Simulation summary

- BaF6KV (space group #156), neutral Vac_F defect (site 1 of 2), 27-atom cell: PBE0 computed energy gap between occupied and unoccupied states 0.873 eV, net spin magnetisation per cell 7 μ_B, maximum site-projected spin moment 2.264 μ_B
- BaO4Pd3 (space group #223): GGA-PBEsol density of states within about 0.4 eV of the Fermi energy 0.374 states/eV per atom
- NbWC2 (space group Imm2): PET-OMat-S (machine-learned potential) ΔH_mix relative to WC (P-6m2) and NbC (P-6m2) -29.36 meV per atom
- CoGe2Ti2 (space group #127): DFT-LDA (remark: doubtful: it includes the strain energy of another functional's geometry) heat of formation -0.6 eV per atom
- Mo3N5TaW (space group #156), Mn_W defect, 1 in 4: GGA-PBEsol substitutional energy -0.5 eV
- Mo3S2Se3Te (space group #8): HSE06+D3(BJ) computed E_g^dir 1.770 eV, hole effective mass (harmonic mean over directions) 0.854 m0
- Br5Cs2LiNa2 (space group #12): GGA-PBEsol electron band mass 0.35 m0
- GaAl3BAs5 (space group R3m), (11-20) surface, 7.8 Å film: r²SCAN ionization energy 5.4 eV
- Al4AuPdY2 (space group #38), (010)-oriented surface, 10.9 Å film: r²SCAN density of states within about 0.2 eV of the Fermi energy 0.369 states/eV per atom
- Al2ScSi2 (space group #164), (0001)-oriented surface, 18.5 Å film: MS2 work function 4.0 eV
- CdNa2Se4Si (space group #121): HSE06+BSE index of refraction at 589 nm (excitons included) 2.764
- Mn2O8SnSr2 (space group #12): r²SCAN heat of formation -2.4 eV per atom
- Sb3ScSe4Te2 (space group #6), 2D form, 2 layers: r²SCAN+D3(BJ) cleavage energy E_cl 0.4 J m-2
- Ru2Cl5Br (space group Amm2), Se substituting for Cl (site 1 of 3), 1 in 20: rVV10 density of states within about 0.4 eV of the Fermi energy 0.744 states/eV per atom
- CuNiSc (space group #63), (100)-oriented surface, 5.9 Å film: r²SCAN γ_surf 1.8 J m-2
- SrPt2GaGe (space group P4/nmm), neutral Ga interstitial, 30-atom cell, from the pure elements: r²SCAN+SOC (remark: doubtful: it includes the strain energy of another functional's geometry) E_form 1.3 eV
- ilmenite CdO3Sn: r²SCAN+D3(BJ)-ATM computed max. energy gap near E_F 1.798 eV, computed energy gap between occupied and unoccupied states 1.798 eV; vs measured: band gap = 3.07 eV (ilmenite)
- Ba3Ga4Ru4 (space group #217): GGA-PBEsol Hill-averaged shear modulus G_H 29.29 GPa, aggregate Young's modulus Y (VRH) 77.92 GPa, stiffness matrix element C11 101.0 GPa, stiffness matrix element C12 64.20 GPa, stiffness matrix element C44 39.97 GPa
- Ag3AuY2 (space group #99): r²SCAN heat of formation -0.5 eV per atom
- Co2Fe3 (space group #123), (110)-oriented surface, 4.0 Å film: HSE net magnetic moment μ 2.7 μ_B/atom
- AlIrLu (space group #189), (10-10)-oriented surface, 17.9 Å film: vdW-DF-C09 work function 3.0 eV
- Al3Fe2Ir (space group #123): GGA-PBEsol polycrystalline transverse sound velocity 3.789 km/s, Debye temperature Θ_D from the average sound velocity 545.0 K
- CdO8Sn7 (space group #25): HSE (remark: doubtful: it includes the strain energy of another functional's geometry) heat of formation -1.1 eV per atom
- Ba2InGaO5 (space group Ima2), Hg substituting for Ga, 1 in 4: GGA-PBEsol (remark: doubtful: the moment doesn't fit the electron count, so bands are partly filled on this k-mesh) net spin magnetisation per cell 0.777 μ_B, maximum site-projected spin moment 0.082 μ_B
- ordered Sn0.2Ge0.8 (space group #88), (101)-oriented surface, 9.9 Å film, hydrogen-capped: r²SCAN electron affinity χ 3.5 eV
- Co4IrTa (space group #216), neutral V_Ir defect, 24-atom cell, from the pure elements: GGA-PBEsol E_form 3.2 eV
- AsGa6In2Se7 (space group #1), close pair: HSE06+D3(BJ) computed max. energy gap near E_F 0.629 eV, computed energy gap between occupied and unoccupied states 0.625 eV
- Tl2PbHfS4 (space group C2/c), neutral Hf-on-Pb antisite, 32-atom cell: sX-LDA (remark: doubtful: the moment doesn't fit the electron count, so bands are partly filled on this k-mesh) computed max. energy gap near E_F 0.796 eV, computed energy gap between occupied and unoccupied states 0.000 eV, net spin magnetisation per cell 1.036 μ_B, maximum site-projected spin moment 0.407 μ_B
- AsGaInN (space group #156), (11-20)-oriented surface, 7.5 Å film: GGA-PBEsol ionization energy 5.1 eV
- RbK2H2F (space group I4/mmm), (110) surface, 5.6 Å film: PET-MAD-S 1.6+D3(BJ) (machine-learned potential) γ_surf 0.2 J m-2
- L21 Co2MnSi, Rh_Mn defect, 1 in 8: r²SCAN substitutional energy 1.5 eV
- S4SnTi (space group #14): PET-MAD-S 1.6 (machine-learned potential) heat of formation -0.8 eV per atom